First-principles data

ZrCl4 on the (111) face of fluorinated bixbyite Y2O3 with 9.3 F/nm², adsorbed as the whole molecule, 0.52 per square nanometre
functional: r2SCAN+rVV10
remark: not checked against measurements; one of several forms of this termination
adsorption energy (negative if bound): -2.71 eV